| Compound | Space group | Functional | ρλ figure of merit along the worst transport axis [×10⁻¹⁶ Ω m²] | Current spin polarization [%] |
|---|---|---|---|---|
| Tl2Cu2CrSe4 | C2/m | r2SCAN meta-GGA | 75.1 | 16 |